Calculated properties

Calculations on a 2D slab of HfSn2S5Se [Cm] (2 monolayers) with PET-OMat-S+D3(BJ) (machine-learned potential) yield a cleaving energy of 0.35 J/m2.
With PBE+D3(BJ), we obtain for a 2D slab of palladium diarsenide [I4/mmm] (1 layer thick) (remark: doubtful) a cleaving energy of 0.95 J/m2.